Crystal & Symmetry & Case & Method & Remark & Result \\
\hline
TiTaC2 & P4mm, tetragonal & tungsten at the tantalum position (site 1 of 3), 1 in 12 & HSE12s & - & density of states within about 0.4 eV of the Fermi level 0.216 states/eV per atom \\
CaRuO3 & Pnma & - & PBEsol & - & density of states within about 0.4 eV of the Fermi level 0.794 states/eV per atom \\
Sr2YAgSe4 & P2/m, monoclinic & - & PBEsol & - & volume 26.3 Å³/atom \\
CoNiAl3 & P3m1, trigonal & - & EAM (force field) & - & volume 15.6 Å³/atom \\
Nb6Ni7 μ phase & - & (10-11) facet, 4.1 Å film & r2SCAN & - & surface energy 2.70 J/m2 \\
FeCoNi2 & P4/mmm, tetragonal & neutral nickel vacancy, 32-atom cell & r2SCAN & - & density of states within about 0.4 eV of the Fermi level 0.600 states/eV per atom; spin polarisation near the Fermi level -53.73 %; net spin moment of the cell 47.81 μB; largest spin moment on one atom 3.074 μB \\
CuCdAlS3 & Cm & (010) surface, 5.7 Å film & HSE06 & - & calculated smallest direct gap 2.424 eV \\
YPtAg2 & I4/mmm, tetragonal & - & WC & - & density of states within about 0.4 eV of the Fermi level 0.299 states/eV per atom \\
YPdSn & P-62m & Zr substituting for Y, 11.1% Zr & mBEEF & - & density of states within about 0.4 eV of the Fermi level 0.368 states/eV per atom \\
Fe3Ga & - & (10-10)-oriented slab, about 13 Å thick, with Ni for the outermost Fe & PBEsol & - & work function 4.78 eV \\
Sr3YPd8 & Cm, monoclinic & neutral strontium vacancy (next to 12 Pd, 3 Sr and 1 Y), 36-atom cell & r2SCAN & - & mean outward shift of the defect site's first shell of neighbours -0.090 Å; largest shift of a host atom 0.708 Å \\
ScIrGa2 & Cmcm, orthorhombic & - & rev-vdW-DF2 & doubtful: it includes the strain energy of another functional's geometry & energy of formation -0.68 eV/atom \\
Hf3SnO8 & P2 & - & HSE06 & - & calculated widest gap near the Fermi level 5.516 eV; calculated gap between filled and empty levels 5.516 eV \\
Pd3Ni3GeSi5 & P4mm, tetragonal & neutral palladium vacancy (next to 1 Ge and 5 Si), 48-atom cell, from the pure elements & PBEsol & - & defect formation energy 1.81 eV \\
LaPdBi2 & P4/nmm, tetragonal & - & PBEsol & without LO-TO splitting & top optical phonon 138 cm-1 \\
Ba2PtAs2 & C2/m, monoclinic & (010) facet, 6.4 Å film & r2SCAN & - & density of states within about 0.2 eV of the Fermi level 0.393 states/eV per atom \\